Crystal & Symmetry & Case & measured & Method & Remark & Result \\
\hline
orthorhombic RaPdO2 & Cmcm & P substituting for O, 1 of 16 replaced & - & DFT-r2SCAN & - & total magnetization of the cell 1 μ_B; max. atomic spin moment m_s 0.360 μ_B \\
TaW2Mo4 & Cm & (010) surface, 6.3 Å film & - & DFT-PBEsol & - & average DOS within approximately ±0.2 eV of the Fermi level 0.940 states/eV per atom \\
Ti3Se2 & I4/mmm & P substituting for Se, 1 in 10 & - & r2SCAN+D3(BJ) & - & a 3.346 Å; cell length c 16.19 Å; mean dopant–neighbour distance over the 5 closest atoms 2.465 Å; change in cell volume per atom -0.723 % \\
monoclinic MgPb5SSe5 & P2/m & As substituting for Se (next to 6 Pb), 1 of 10 replaced & - & r2SCAN+SOC & doubtful: it includes the strain energy of another functional's geometry & substitution energy 1.5 eV \\
orthorhombic ScAu3(100) surface & Pmmn & 7.2 Å thick & - & DFT-r2SCAN & - & mean nearest-neighbour (NN) spacing 2.842 Å; slab thickness d between the centres of the outermost atoms 4.954 Å; shortest nearest-neighbor distance 2.795 Å \\
rhombohedral Ag2NiO2 & R-3m & N substituting for O, 25% N substitution & - & DFT-PBEsol & - & average DOS within approximately ±0.4 eV of the Fermi level 0.339 states/eV per atom; spin polarization near the Fermi level 24.34 %; total magnetization of the cell 0.477 μ_B; max. atomic spin moment m_s 0.347 μ_B \\
tetragonal Rb2SrSnTe4(100) surface & I-42m & 13.0 Å thick & - & DFT-r2SCAN & - & surface energy per unit area 0.2 J/m^2 \\
cubic Tl2GeF6 & Fm-3m & Cl substituting for F, 1 of 24 replaced & - & GW (G₀W₀@r2SCAN) & - & calculated widest DOS gap near the Fermi level E_F 7.215 eV; calculated energy gap between occupied and unoccupied states 7.215 eV \\
tetragonal MnPd2Ga(100) surface & I4/mmm & 4.0 Å thick & - & DFT-PBEsol & - & WF 4.4 eV \\
Nb3W & R-3m & neutral W vacancy, 32-atom cell & - & DFT (LDA) & - & average DOS within approximately ±0.4 eV of the Fermi level 1.129 states/eV per atom \\
triclinic SiO2 & P1 & S substituting for O (site 8 of 8), 1 of 40 replaced & undoped SiO2 (quartz, P3121): band gap = 9.0 eV (approximate) & DFT-r2SCAN & doubtful: the cell isn't fully relaxed & calculated widest DOS gap near the Fermi level E_F 5.578 eV; calculated energy gap between occupied and unoccupied states 5.578 eV \\
BaSbAs & P3m1 & (11-20) surface, 7.2 Å film & - & DFT (LDA) & - & WF 3.4 eV \\
tetragonal La2NiAl4Ge2 & I4/mmm & Y substituting for La, 1 of 8 replaced & - & DFT-PBEsol & doubtful: it relaxed to a cell whose proportions differ from the given one's by over 8% & average DOS within approximately ±0.4 eV of the Fermi level 0.421 states/eV per atom \\
triclinic NiCO5 & P1 & - & - & DFT-r2SCAN & doubtful: it includes the strain energy of another functional's geometry & formation enthalpy -0.8 eV atom⁻¹ \\
rhombohedral Sc2Cu3Ga & R-3m & Si substituting for Ga, 1 of 4 replaced & - & DFT-r2SCAN & - & average DOS within approximately ±0.4 eV of the Fermi level 0.667 states/eV per atom \\
cubic BaFeO3 & Pm-3m & Ge substituting for Fe, 1 in 7 & - & DFT-r2SCAN & doubtful: the result may have an error that comes from the set-up or the analysis & max. atomic spin moment m_s 3.238 μ_B \\
rhombohedral ordered In0.4Al0.6P0.2As0.8 & R3m & Ga substituting for In (site 2 of 2), 1 of 8 replaced & - & SevenNet-0 (machine-learned potential) & - & substitution energy -0.4 eV \\
orthorhombic La2Ir2Ni(100) surface & Immm & 6.4 Å thick & - & DFT-HSE06 & - & average DOS within approximately ±0.2 eV of the Fermi level 0.713 states/eV per atom \\
hexagonal Y3PtPd2Sn3(10-10) surface & P-62m & 12.9 Å thick & - & HSEsol & - & average DOS within approximately ±0.2 eV of the Fermi level 0.449 states/eV per atom \\
tetragonal CoPt4Ni4(100) surface & I4/mmm & 11.9 Å thick & - & DFT-HSE06 & doubtful & WF 4.6 eV \\
cubic CmO2 & Fm-3m & - & - & DFT-PBEsol & - & max. atomic spin moment m_s 5.714 μ_B \\
monoclinic HfSnSSe3 & Pm & 2D slab, layer number N = 1 & - & r2SCAN+rVV10 & - & IP 6.2 eV \\
Nb2Tl5S4Cl9 & Immm & Hg substituting for Tl (6-fold site), 1 in 10 & - & SevenNet-l3i5 (machine-learned potential) & doubtful: it relaxed to a cell whose proportions differ from the given one's by over 8% & substitution energy 1.3 eV \\
La2Rh3NiAs4 & P-4m2 & Ge substituting for As (site 3 of 3), 12.5% Ge & - & DFT-r2SCAN & - & a 4.375 Å; cell length c 9.633 Å; mean dopant–neighbour distance over the 5 closest atoms 2.502 Å; change in cell volume per atom 0.277 % \\